- amorphous InGaZnO4 of low density (5.53 g/cm³), O atom (bonded to 2 In, 1 Ga and 1 Zn at 1.91 to 2.30 Å), defect-free, quenched sample 5: r2SCAN with semicore states (remark: such values missed their lab check; a learned potential made the glass) ¹⁷O quadrupole coupling C_Q (eQV_zz/h) 2.60 MHz